## rhombohedral ZnSn(BO3)2 [R-3]
hybrid DFT (HSE06) results
theoretical smallest direct gap: 5.54 eV
theoretical band gap with SOC: 5.14 eV
theoretical minimum vertical band gap in the presence of SOC: 5.54 eV

## monoclinic VB2O4 [C2/c]
hybrid DFT (HSE06) results
theoretical smallest direct gap: 4.89 eV